Crystal  Functional  Reactant Si-N distance to the leaving group [Å]  sum of Wiberg-Mayer bond orders to the leaving ligand  k$_{rel}$ (relaxed force constant) of the bond undergoing dissociation [N/m]  Total Bader charge of the departing ligand in the reactant complex [e]  Electronic dissociation energy to frozen fragments [kJ mol⁻¹]
the gas-phase reaction SiMe3(NiPr2) → SiMe3 + NiPr2  PBE0-D3(BJ)  1.735  0.86  390  -0.78  397